{"formula": "BiK", "sg": "P4/mmm, no. 123", "xc": "vdW-DF-cx", "D_calc [g/cc]": 5.98, "E_compound − E_competing phases [meV/atom]": 17, "N(EF) [per eV per atom]": 0.39}
{"formula": "PtRe2", "sg": "Pnma, no. 62", "xc": "r2SCAN meta-GGA", "net magnetic moment μ [μB/atom]": 0.0}
{"formula": "YCa2S3", "sg": "C2/m, no. 12", "xc": "r2SCAN meta-GGA", "smallest principal plasma frequency ħω_p [eV]": 3.85, "flat-surface solar absorptance [%]": 58, "visible light transmittance of a film 200 nm thick [%]": 37}
{"formula": "ZnAgMg", "sg": "Imma, no. 74", "case": "wavelength: 350, thickness: 10", "xc": "PBEsol, from the optical spectrum", "intraband plasma energy ħω_p [eV]": 6.50}